Simulation summary

Compound  Symmetry  Functional  Mean shortest distance from S to any other atom [angstrom]  Mean shortest distance from Se to any other atom [angstrom]
Ta2BaSe3S3  Cm  HSE  2.404  2.395